DFT results

- AuMgHo [P6̄2m, #189], element: Mg: r²SCAN mean screening shift of Mg 2p3/2 0.11 eV